DFT results

Q: What does transition-state theory on HSE06-D3(BJ)//r2SCAN+rVV10 give for the reaction O-Hf(C5H5)(NMe2)2* + NH3 → O-Hf(NH2)(NMe2)2* + CpH (co-reactant's ligand exchange; following O-H* + HfCp(NMe2)3 → O-Hf(C5H5)(NMe2)2* + HNMe2; the grafted Hf is bonded to one O of the surface) on α-cristobalite SiO₂(101) with 4.9 single Si-OH groups per nm² (in-plane supercell area 1.63 nm²) (remark: r2SCAN+rVV10 missed its lab check on barriers; a barrierless path may exist; a higher saddle may lie on the way; the products lie above the transition state)?
A: The log10 of the rate coefficient in s⁻¹ for crossing the barrier out of the adsorbed state at 300 °C is 0.5 and the log10 of the rate coefficient in s⁻¹ for crossing the barrier out of the adsorbed state at 400 °C is 2.4.

Q: What does transition-state theory on r2SCAN+rVV10 give for the reaction N-H* + GaMe3 → N-GaMe2* + CH4 (first ligand exchange) on (NH₂ + H)/Si(100)-(2×1) at one pair per dimer with all NH₂ along the same edge of the row (A_cell = 1.18 nm²) (remark: this method missed its lab check on barriers)?
A: The common logarithm of the rate coefficient in s⁻¹ for reaction from the adsorbed state at T = 300 °C is 4.0 and the common logarithm of the rate coefficient in s⁻¹ for reaction from the adsorbed state at T = 400 °C is 5.5.

Q: What does transition-state theory on r2SCAN+rVV10 give for the reaction Cl* + H* → HCl(g) (recombinative desorption) at the two atoms of one dimer (Ge-Cl and Ge-H) on otherwise clean Si₀.₅Ge₀.₅(001)(2×1) of an unrelaxed epilayer lattice-locked to silicon, −2.0% biaxial strain (in-plane supercell area 2.36 nm²) (remark: this method missed its lab check on barriers; one random arrangement of the alloy; the products lie above the transition state; the reference surface relaxed to a lower form)?
A: The log k (base 10, s⁻¹), 400 °C is 0.8, the log k (base 10, s⁻¹), 600 °C is 3.6, the log k (base 10, s⁻¹), 800 °C is 5.4 and the log k (base 10, s⁻¹), 1000 °C is 6.7.

Task: estimate the transition-state theory on RPBE//r2SCAN+rVV10 result for the etch step (*Ge)2GeF2 + HF(g) + H2O(g) → (*Ge)GeF3 + *GeH + H2O(g) (HF breaking the Ge-Ge back bond, with H2O as the proton's relay; once the site has reacted with 1 HF) on H/Ge(100)-(2×1) with H-Ge-Ge-H dimers (A_cell = 1.28 nm²) (remark: r2SCAN+rVV10 missed its lab check on barriers; a lower path may exist).
Answer: common logarithm of the rate coefficient in s⁻¹ for crossing the barrier from the adsorbed state at 25 °C -15.8